Calculated properties

V_O near the orthorhombic Hf₀.₅Zr₀.₅O₂(100)/amorphous SiO₂ interface, at a depth of 0.7 Å in orthorhombic Hf₀.₅Zr₀.₅O₂, measured from interface 1 by r2SCAN meta-GGA (remark: one site in one model; a lower state of another sort isn't counted; the same calculation in HSE06 missed its lab check) -> ε(+2/+1) − E_VBM (orthorhombic Hf₀.₅Zr₀.₅O₂) 3.58 eV
O_i near the o-Hf₀.₅Zr₀.₅O₂(100)/a-Al₂O₃ interface, 2.4 Å from interface 1 in a-Al₂O₃, bonded to 4 Al for q = 0 and to 3 Al for q = -2 by TASK (remark: one site in one model; not converged with the cell's size; the same calculation in HSE06 missed its lab check) -> ε(0/-2) − E_VBM (orthorhombic Hf₀.₅Zr₀.₅O₂) 1.76 eV